Computed values

We ran r²SCAN+rVV10//rev-vdW-DF2 on atomic H on Cp-precovered Mo(110) (1.7 Cp/nm²) (surface cell area 1.75 nm²) (remark: the same calculation in rev-vdW-DF2 missed its lab check on clean surfaces) and found that its formation energy relative to H2(g) is -0.79 eV. When rutile-type TiO2 with 1 Al and 1 Ta substituted on the Ti sublattice per 8-formula-unit cell (most stable structure found, P1 symmetry, monodomain (110) film epitaxially constrained to SnO2, axes referred to ideal rutile with a ≤ b, evaluated at fixed strain and 0 K) is calculated with DFT (PBEsol) (remark: the same calculation in r2SCAN+rVV10 missed its lab check; a very soft mode makes the permittivity uncertain normal to the film; functionals give different space groups; for one orientation of the dopants; the cell is polar, so this may be a frozen ferroelectric's response; undoped rutile TiO2 comes out much too soft), the avg. static dielectric constant κ is 81.0, the out-of-plane ε(0) is 78.4, the static κ along the a axis is 78.2, the static permittivity in the b direction is 85.0 and the static dielectric tensor component εcc is 79.9. When the reaction [C4H9O3P]H* + Hf(NMe2)4 → [C4H9O3P]Hf(NMe2)3* + HNMe2 (Hf(NMe2)4 = tetrakis(dimethylamido)hafnium) at a full inhibitor layer of butylphosphonic acid (bound by BuPO3H2 → PC4H10O3* + ½ H2; 5.4 per nm²) on bare Cu(111) slab (1.48 nm² periodic slab, gas held at 10 Pa) is calculated with transition-state theory on r²SCAN+rVV10 (remark: not checked against measurements; from a constrained structure, not a true saddle; with estimated vibrations), the Arrhenius activation energy of the reaction from the adsorbed state at 250 °C is 2.82 eV, the log10 of the first-order pre-exponential factor for reaction of the adsorbed species in s⁻¹ at 250 °C is 9.9, the log10 k_fwd (k_fwd in s⁻¹, adsorbed reactant) at 250 °C is -17.3 and the log10 of the reactive sticking probability at 250 °C is -32.3. We ran r2SCAN meta-GGA on As-site Si in the core of the 90° As-core Shockley partial in GaAs [F-43m] (Burgers vector 1/6⟨112⟩, line along ⟨110⟩, glide plane (111), core structure: glide set, with the double-period reconstruction, one defect per 16.0 Å of line) and found that its Si nearest-neighbour distance at the dislocation core (q = -1) is 2.36 Å, its Löwdin atomic charge of Si at the dislocation core (defect charge state -1) is 0.07 e, its separation between the most favourable binding site and the centre of the dislocation core in charge state -1 is 0.7 Å and its percentage excess in Voronoi volume, in the pristine core, at its preferred site in charge state -1 is 2.9 %. When the reaction cyclo[C(CH3)(O)CHCHCHCH]* → (MeCp)* + O* on Ru(0001) is calculated with harmonic transition-state theory on optB88-vdW//rev-vdW-DF2 (remark: the same calculation in rev-vdW-DF2 missed its lab check on barriers), the 200 °C forward rate constant, log10(k/s⁻¹) is 11.6, the 300 °C forward rate constant, log10(k/s⁻¹) is 11.8, the 400 °C forward rate constant, log10(k/s⁻¹) is 12.0 and the 300 °C reverse rate constant per site at unit coverages, log10(k/s⁻¹) is -1.4. When HF2⁻-mediated Si–O bond scission in the SiO2 model cluster Si(OH)F2-OSiH3 in water (3 added explicit waters, c(etchant) = 1 mol/L, associative path instead of the lowest path located) is calculated with ωB97M-V/SMD//B3LYP-D4 (remark: this method missed its lab check), the Gibbs free energy barrier at 25 °C (largest rise from the reactants or any preceding minimum) is 36.5 kJ mol⁻¹. We ran a collision-limit estimate on CCSD(T)//PBE0-D3(BJ) on the gas-phase reaction NbCl → Nb + Cl (remark: not checked against measurements; spin-orbit coupling is treated only roughly) and found that its upper limit of log10 k∞ (k∞ in s⁻¹) at 200 °C is -33.0, its upper limit of log10 k∞ (k∞ in s⁻¹) at 300 °C is -24.6 and its upper limit of log10 k∞ (k∞ in s⁻¹) at 400 °C is -18.8. We ran HSE06-D3(BJ)//r²SCAN+rVV10 on the reaction Y(NMe2)* + 2 F* → Y vacancy + YF2(NMe2)(g) at a top Y atom (originally bonded to 8 F) on (010) facet of YF3 (1.66 nm² surface cell) (remark: not checked against measurements) and found that its energy cost of releasing the etch product from the surface into the gas phase is 5.94 eV. When the reaction O-H* + AlMe2(OiPr) → O-AlMe2* + iPrOH (AlMe2(OiPr) = isopropoxodimethylaluminium) at a full inhibitor layer of acetic acid (bound by AcOH + OH* → C2H3O2* + H2O; 5.4 per nm²) on amorphous Al2O3 with 7.2 OH per nm² (1.11 nm² cell) is calculated with r²SCAN+rVV10 (remark: not checked against measurements; one patch of a glass that a learned potential made; the reference layer relaxed to a lower form; the slab has a lower form), the saddle-point energy relative to the isolated reactants is 0.79 eV, the ETS − EIS, with the adsorbed state as initial state (IS) is 2.31 eV, the ΔETS = ETS(with inhibitor) − ETS(without inhibitor), best site on each surface is 3.20 eV, the ΔEr for forming the adsorbed products from the non-interacting reactants is 0.40 eV and the ΔE_rxn (separated reactants → separated products) is 0.37 eV. When the reaction MoCl5 → MoCl4* + Cl* on clean TiN(100) (1.16 nm² supercell) is calculated with r²SCAN+rVV10 (remark: not checked against measurements), the ΔEr for forming the adsorbed products from the non-interacting reactants is -6.79 eV. When Cl atom loss from gaseous SeCl4 to form SeCl3 is calculated with ωB97M-V//ωB97X-D3(BJ) (remark: not checked against measurements), the BDE(0 K) is 1.84 eV. When Cu replacing Hf (Cu_Hf) in HfZrO4 [Pc] (net magnetization 1 μB (q = -2), 0 μB (q = -3)) is calculated with HSE06 hybrid DFT (remark: the host also self-traps holes; such barriers missed their lab check, and real ones can be far lower), the Marcus-theory energy barrier to hole capture, initial charge -3 is 1.50 eV. We ran HSE06 hybrid DFT on an O_3≡Si• defect near the SiO2/Si(001) interface (model 2) (within non-crystalline SiO2, 2.6 Å from interface no. 1) (remark: one site in one model; its depth differs with its charge; this method missed its lab check) and found that its +1/0 trap level above the silicon valence band edge is 0.01 eV, its distance of the (+1/0) trap level below EC of Si is 1.11 eV, its defect level (+1/0) above EV of a-SiO2 is 3.78 eV and its separation between the amorphous SiO2 conduction-band edge and the +1/0 trap level, EC − Et is 3.69 eV. When the gas-phase dissociative electron attachment e⁻ + Te(SiMe3)Cl → Te(SiMe3)⁻ + Cl is calculated with r²SCAN-D4//ωB97X-D3(BJ) (remark: not checked against measurements), the thermochemical threshold Eth(0 K) is 0.45 eV. When an isolated neutral As–Bi atom pair (energies in the center-of-mass system, collision at zero impact parameter, lowest state found) is calculated with scalar-relativistic PBE0 (remark: not checked against measurements), the closest-approach distance at 300 eV is 0.950 Å, the closest-approach distance at 1000 eV is 0.704 Å and the closest-approach distance at 3000 eV is 0.514 Å. We ran HSE06 on r²SCAN geometries on an O atom (bonded to 4 In; 2.70 Å from the defect) at interstitial H (charge +1; as a hydroxyl; nearest metals In at 2.7 Å, In at 2.7 Å, In at 2.8 Å, In at 3.1 Å and In at 3.3 Å) in In2O3 in the amorphous phase (remark: such values missed their lab check; a learned potential made the glass; includes a lasting rearrangement of the glass) and found that its ¹⁷O quadrupolar coupling constant C_Q is 2.09 MHz. We ran HSE06 on r²SCAN geometries on an O atom (bonded to 1 Ga and 3 Zn; to 1 Ga and 2 Zn without the defect; 3.05 Å from the defect) at interstitial H (charge -1; as H on metal; nearest metals Zn at 1.6 Å, Zn at 1.7 Å, Zn at 2.9 Å, Ga at 3.0 Å and Zn at 3.2 Å) in a-GaZnO (Ga:Zn = 1:2) (remark: such values missed their lab check; a learned potential made the glass; usually not the lowest form at this charge) and found that its ¹⁷O quadrupolar coupling constant C_Q is 3.12 MHz. We ran binary-encounter-Bethe (BEB) theory on Hartree-Fock orbitals with an ωB97M-V threshold on gaseous Mo(NtBu)F (name: (tert-butylimido)fluoromolybdenum) (remark: not checked against measurements; Hartree-Fock's electronic state may differ from DFT's) and found that its total electron-impact ionization cross section at 8 eV is 0.0317 Å², its total electron-impact ionization cross section at 10 eV is 0.302 Å², its total electron-impact ionization cross section at 12 eV is 0.750 Å², its total electron-impact ionization cross section at 15 eV is 2.01 Å², its total electron-impact ionization cross section at 20 eV is 5.52 Å² and its total electron-impact ionization cross section at 30 eV is 11.0 Å². When the gas-phase dissociation SiMe2(OH)⁻ → SiMe(OH) + CH3⁻ is calculated with ωB97M-V//ωB97X-D3(BJ) (remark: not checked against measurements), the energy change on dissociation at 0 K is 3.05 eV. We ran HSE06 hybrid DFT on Sn on B's site beside Cl on N's site in free-standing monolayer h-BN (remark: such sites, shapes and spins missed their lab check) and found that its Bader charge of the Sn atom in charge state -1 is 0.90 e, its shortest Cl–B interatomic distance at charge -1 is 1.84 Å and its Bader charge of the Cl atom in charge state -1 is -0.76 e. We ran optB88-vdW//rev-vdW-DF2 on the reaction Sc(cyclo[CCHCHCHCH])(Cp)* → Sc(Cp)* + cyclo[CCHCHCHCH]* on Al/Sc-terminated Al3Sc(111) (remark: this method puts whole depositions too far uphill) and found that its reaction energy with each species adsorbed separately is 0.48 eV. We ran PBE0-D3(BJ)//ωB97X-D3(BJ) on gaseous WCp(CO) (name: carbonyl(cyclopentadienyl)tungsten) (remark: not checked against measurements; a ground state's spin is unsure; the ion may have a lower form) and found that its adiabatic electron affinity is 1.05 eV. We ran r²SCAN+rVV10 on the reaction O-[C3H9Si]* + SiH2(NEt2)2 → O-SiH2(NEt2)* + [C3H9Si]NEt2 (SiH2(NEt2)2 = bis(diethylamino)silane) at a full inhibitor layer of (dimethylamino)trimethylsilane (bound by SiMe3(NMe2) + H* → SiC3H9* + C2H7N; 2.8 per nm²), less one molecule per cell, on a-SiO2 with an OH site density of 4.1 sites/nm² (1.45 nm² supercell) (remark: not checked against measurements; one patch of a glass that a learned potential made; the slab has a lower form) and found that its ΔEr for forming the adsorbed products from the non-interacting reactants is 0.16 eV and its ΔE_rxn (separated reactants → separated products) is 0.10 eV. When a shorted capacitor of polar (Pca21) Hf0.5Zr0.5O2 (001) between Mo(110) electrodes (8 cation planes thick, ordered alloy, bcc Mo strained to fit the film, abrupt single-domain model, polarization counted from cubic fluorite, with 1/2 O added for each outermost cation at its top interface, polarized away from the top interface, planes counted from the interface that the polarization points away from) is calculated with r²SCAN+rVV10 (remark: not checked against measurements), the out-of-plane polar off-centering of cations relative to anions in cation plane 1 is 0.32 Å, the out-of-plane polar off-centering of cations relative to anions in cation plane 2 is 0.28 Å, the out-of-plane polar off-centering of cations relative to anions in cation plane 3 is 0.29 Å, the out-of-plane polar off-centering of cations relative to anions in cation plane 4 is 0.29 Å, the out-of-plane polar off-centering of cations relative to anions in cation plane 5 is 0.30 Å and the out-of-plane polar off-centering of cations relative to anions in cation plane 6 is 0.30 Å.